Simulation summary

| crystal | symmetry | method | remark | result |
|---|---|---|---|---|
| W6AlGe | Pm-3 | DFT (PBEsol) | - | atomic volume 15 A^3/atom |
| Cu$_3$TaTi$_4$ | P4/mmm, #123 | DFT (r2SCAN) | without LO-TO splitting | maximum zone-center phonon frequency (no LO-TO splitting) 234 cm^-1 |